Simulation summary

At the PBEsol ΔSCF on r2SCAN+rVV10 geometries level, a surface Mo atom (bonded to 10 Mo, and to O, W and Cl of the adsorbate; level with the adsorbate-free surface's top heavy atom; one of 2 alike) beside intact adsorbed WOCl4 on clean Mo(110) surface (θ = 0.89 nm⁻²) (remark: its lab check passed, but had no case like this; partly dissociated, with a bond stretched by over 18%; at best metastable, as a reacted form is lower) shows a binding energy of the Mo 3d5/2 photoemission line (zero at the Fermi level, calibrated using one measured line) of 227.84 eV and a Mo 3d5/2 CLS relative to the substrate component of -0.06 eV.